First-principles data

| formula | symmetry | method | formation energy from the elements [eV atom⁻¹] | lab value |
|---|---|---|---|---|
| vanadium boride VB₂ | C2/m | r2SCAN | -0.70 | VB2 (P6/mmm): formation enthalpy = -48.7 kcal/mol (298 K) |
| Ru-Zn-Ga compound RuZnGa₂ | Fm3̄m | r2SCAN | 0.04 | - |
| Sr3LaTa3O11(O2) | P1 | r2SCAN | -3.14 | - |
| Sr-Ca-Ni-Ir compound SrCa₂Ni₃Ir₃ | C2/m | r2SCAN | -0.32 | - |
| ordered Ga₀.₅Al₀.₅Te | I4/mcm | r2SCAN+rVV10 | -0.33 | - |
| Ho₂ScHfRe₆Os₂ | P3m1 | r2SCAN | -0.36 | - |
| Co-Ni-Al compound Co₃Ni₂Al₅ | R3̄m | r2SCAN | -0.60 | - |
| tin niobium oxide Sn₂Nb₂O₇ | C2/c | r2SCAN+rVV10 | -2.40 | - |
| Li-Ni-Sn compound LiNi₅Sn₃ | P6₃22 | r2SCAN | -0.16 | - |
| rubidium lithium hafnium telluride Rb₇LiHf₂₂Te₄₈ | P1 | r2SCAN+rVV10 | -1.01 | - |
| CeHf7O16 | P-1 | r2SCAN | -3.76 | - |
| CsBaTa₃Ru₈In₂Sn₅ | Pmm2 | r2SCAN+rVV10 | -0.34 | - |
| Sc-Rh-Bi compound Sc₂Rh₃Bi₂ | I4/mmm | r2SCAN | -0.66 | - |
| La₃Ga₄ClF | R3m | r2SCAN+rVV10 | -1.62 | - |
| B3 SrS | - | r2SCANh | -2.16 | SrS (NaCl type, Fm-3m): formation enthalpy = -108.1 kcal/mol |
| Li₂GaRhTi₂O₈ | P2₁2₁2₁ | r2SCAN+U | -2.50 | - |
| Mg16Sb8N23Cl | P1 | r2SCANh | -0.52 | - |
| Rb₂LaSb₄O₁₂F | C2/m | r2SCAN+rVV10 | -2.07 | - |
| mercury tungsten sulfide HgW₂S₄ | R32 | r2SCAN+rVV10 | -0.75 | - |
| Ni-Cu-Zn compound NiCuZn₂ | Fm3̄m | r2SCAN | -0.17 | - |
| Lu14Si14O47 | P1 | r2SCAN | -3.40 | - |
| AgPbAuO2 | C2/c | r2SCAN | -0.61 | - |
| Li₂Ba(O₂)₂ | C2/c | HSE06 | -1.56 | - |
| iron rhenium oxide FeReO₅ | P4/n | r2SCAN+U+rVV10 | -1.65 | - |
| RaBa₃SrO(O₂)₄ | P4/nmm | r2SCAN | -2.17 | - |
| Ag₁₆BiAl₇B₈Se₃₂ | P4̄ | r2SCANh | -0.42 | - |
| Cu2Si | I4/mmm | r2SCAN | 0.05 | - |
| Ni₂FeO₂(BO₃) | Pbam | r2SCAN+U | -1.80 | - |
| NaLaO(SO₄) | P2₁/c | r2SCAN | -2.49 | - |
| potassium copper oxide KCuO | Cmcm | HSE06 | -1.00 | - |
| Lu₁₅MgTi₇VO₄₀ | P1 | r2SCANh | -3.57 | - |
| KSc₁₈B₃₀Sb₆ | P3̄1m | r2SCAN | -0.81 | - |